DFT results

At the r2SCAN meta-GGA level, an O atom (bonded to 1 In, 1 Ga and 1 Zn; 2.65 Å from the defect) at an O vacancy holding one H (charge +1; as H on metal; the missing O was bonded to 2 In, 1 Ga and 1 Zn; nearest metals Ga at 1.6 Å, Zn at 2.1 Å, In at 2.4 Å, In at 2.5 Å and Ga at 3.2 Å) in amorphous In-Ga-Zn-O (In:Ga:Zn = 4:1:1) (remark: not checked against measurements; a learned potential made the glass; without the cell's charged background, about 0.2 eV higher per unit of positive charge; with the core hole its sign may differ) shows an O 1s XPS binding energy shift (initial-state approximation) referenced to the mean of all O sites in the defect-free film of 0.21 eV and an O 1s BE shift (initial state only, same atom, defective minus pristine) of 0.36 eV.
At the r2SCAN meta-GGA level, an O atom (bonded to 4 Zn; 2.24 Å from the defect) at an O vacancy holding two H (charge +2; as one H on metal and a hydroxyl; the missing O was bonded to 1 Ga and 3 Zn; nearest metals Ga at 1.7 Å, Zn at 2.1 Å, Zn at 2.1 Å, Zn at 2.3 Å and Zn at 3.4 Å) in amorphous gallium zinc oxide with an atomic Ga:Zn ratio of 1:5 (remark: not checked against measurements; a learned potential made the glass; without the cell's charged background, about 0.2 eV higher per unit of positive charge; with the core hole its sign may differ) shows an O 1s XPS binding energy shift (initial-state approximation) referenced to the mean of all O sites in the defect-free film of 0.41 eV and an O 1s BE shift (initial state only, same atom, defective minus pristine) of 0.77 eV.
At the r2SCAN meta-GGA level, an O atom (neighbours Ga at 1.84 Å (which has 4 O), Zn at 1.91 Å (3 O), Zn at 1.92 Å (4 O); 3.41 Å from the defect) at an O vacancy (charge +2; the missing O was bonded to 1 Ga and 3 Zn; nearest metals Zn at 2.3 Å, Zn at 2.8 Å, Zn at 3.3 Å, Zn at 3.3 Å and Zn at 3.6 Å) in amorphous gallium zinc oxide with an atomic Ga:Zn ratio of 1:2 (remark: not checked against measurements; a learned potential made the glass; includes a lasting rearrangement of the glass; without the cell's charged background, about 0.2 eV higher per unit of positive charge; with the core hole its sign may differ) shows an O 1s XPS binding energy shift (initial-state approximation) referenced to the mean of all O sites in the defect-free film of 0.28 eV and an O 1s BE shift (initial state only, same atom, defective minus pristine) of 0.59 eV.
According to r2SCAN meta-GGA, an O atom (bonded to 1 In, 1 Ga and 1 Zn; 3.53 Å from the defect) at an O vacancy with one H 2.7 Å away (charge -1; as H on metal; the missing O was bonded to 1 In and 3 Zn; the metals nearest to the vacant site are In at 1.4 Å, Zn at 2.2 Å, Zn at 2.4 Å, Zn at 3.0 Å and In at 3.2 Å) in amorphous InGaZnO₄ (remark: not checked against measurements; a learned potential made the glass; metals trap two of the electrons, and in HSE06 such forms are almost never as stable as charge +1; includes a lasting rearrangement of the glass; without the cell's charged background, about 0.2 eV higher per unit of positive charge; with the core hole its sign may differ) has an O 1s XPS binding energy shift (initial-state approximation) referenced to the mean of all O sites in the defect-free film of 0.03 eV and an O 1s BE shift (initial state only, same atom, defective minus pristine) of 0.02 eV.